When GaSiSe3 (P-31m) is calculated with r2SCAN+rVV10, the shear modulus of elasticity is 19.4 GPa, the elastic modulus (E) is 49.5 GPa, the Poisson's coefficient ν is 0.27, the mass density is 4.82 g cm⁻³, the inverse volume compressibility is 27.5 GPa and the universal anisotropy index A^U is 6.4.
When TiVMo4 (C2/m) is calculated with r²SCAN, the shear modulus of elasticity is 93.4 GPa, the elastic modulus (E) is 246 GPa, the Poisson's coefficient ν is 0.32, the mass density is 8.79 g cm⁻³, the inverse volume compressibility is 224 GPa and the universal anisotropy index A^U is 0.42.
We ran r²SCAN on Cu6LaZn6 (Immm, orthorhombic) and found that its shear modulus of elasticity is 26.1 GPa, its elastic modulus (E) is 72.5 GPa, its Poisson's coefficient ν is 0.39, its mass density is 8.05 g cm⁻³, its inverse volume compressibility is 108 GPa and its universal anisotropy index A^U is 3.8.
When InMgZr4 (Cmmm, orthorhombic) is calculated with r²SCAN, the shear modulus of elasticity is 31.6 GPa, the elastic modulus (E) is 84.0 GPa, the Poisson's coefficient ν is 0.33, the mass density is 6.16 g cm⁻³, the inverse volume compressibility is 81.1 GPa and the universal anisotropy index A^U is 4.9.
We ran r²SCAN on F5K2PdRb (P4/mbm, tetragonal) and found that its shear modulus of elasticity is 14.9 GPa, its elastic modulus (E) is 38.5 GPa, its Poisson's coefficient ν is 0.29, its mass density is 3.81 g cm⁻³, its inverse volume compressibility is 30.8 GPa and its universal anisotropy index A^U is 0.08.
When Co2TiIn (P4/mmm) is calculated with r²SCAN, the shear modulus of elasticity is 84.7 GPa, the elastic modulus (E) is 211 GPa, the Poisson's coefficient ν is 0.25, the mass density is 8.18 g cm⁻³, the inverse volume compressibility is 138 GPa and the universal anisotropy index A^U is 0.11.
When BRh6Sc2 (Fm-3m, cubic) is calculated with r²SCAN, the shear modulus of elasticity is 101 GPa, the elastic modulus (E) is 261 GPa, the Poisson's coefficient ν is 0.30, the mass density is 9.44 g cm⁻³, the inverse volume compressibility is 214 GPa and the universal anisotropy index A^U is 0.09.
We ran r2SCAN+rVV10 on ordered Sr0.8Ca0.2Te (I4/mmm, tetragonal) and found that its shear modulus of elasticity is 23.9 GPa, its elastic modulus (E) is 59.0 GPa, its Poisson's coefficient ν is 0.24, its mass density is 4.73 g cm⁻³, its inverse volume compressibility is 37.4 GPa and its universal anisotropy index A^U is 0.92.
We ran r²SCAN on As4Ba2Li4Sr (Immm, orthorhombic) and found that its shear modulus of elasticity is 31.5 GPa, its elastic modulus (E) is 75.4 GPa, its Poisson's coefficient ν is 0.20, its mass density is 4.49 g cm⁻³, its inverse volume compressibility is 41.1 GPa and its universal anisotropy index A^U is 0.19.
When ordered W0.5Mo0.5Pt2 (P4/mmm, tetragonal) is calculated with r²SCAN, the shear modulus of elasticity is 116 GPa, the elastic modulus (E) is 304 GPa, the Poisson's coefficient ν is 0.32, the mass density is 19.2 g cm⁻³, the inverse volume compressibility is 276 GPa and the universal anisotropy index A^U is 0.36.
When BLa2Rh6 (Fm-3m, cubic) is calculated with r²SCAN, the shear modulus of elasticity is 60.6 GPa, the elastic modulus (E) is 162 GPa, the Poisson's coefficient ν is 0.33, the mass density is 10.3 g cm⁻³, the inverse volume compressibility is 164 GPa and the universal anisotropy index A^U is 0.04.
When SrCa3Cu2O6 (Cm) is calculated with r²SCAN, the shear modulus of elasticity is 67.2 GPa, the elastic modulus (E) is 170 GPa, the Poisson's coefficient ν is 0.26, the mass density is 4.61 g cm⁻³, the inverse volume compressibility is 116 GPa and the universal anisotropy index A^U is 0.71.
When F3ORbV (Pbam, orthorhombic) is calculated with r2SCAN+U, the shear modulus of elasticity is 20.7 GPa, the elastic modulus (E) is 52.3 GPa, the Poisson's coefficient ν is 0.26, the mass density is 3.59 g cm⁻³, the inverse volume compressibility is 32.9 GPa and the universal anisotropy index A^U is 1.2.
We ran r²SCAN on AuBaGe3Sr (Fmmm, orthorhombic) and found that its shear modulus of elasticity is 37.4 GPa, its elastic modulus (E) is 91.6 GPa, its Poisson's coefficient ν is 0.22, its mass density is 6.67 g cm⁻³, its inverse volume compressibility is 53.9 GPa and its universal anisotropy index A^U is 0.42.
We ran r²SCAN on Au4Ca2SnZn3 (P-4m2, tetragonal) and found that its shear modulus of elasticity is 13.1 GPa, its elastic modulus (E) is 37.2 GPa, its Poisson's coefficient ν is 0.42, its mass density is 9.39 g cm⁻³, its inverse volume compressibility is 71.7 GPa and its universal anisotropy index A^U is 1.0.
When Ba2PtSb2 (C2/m, monoclinic) is calculated with r2SCAN+rVV10, the shear modulus of elasticity is 23.1 GPa, the elastic modulus (E) is 59.3 GPa, the Poisson's coefficient ν is 0.28, the mass density is 7.12 g cm⁻³, the inverse volume compressibility is 45.3 GPa and the universal anisotropy index A^U is 0.24.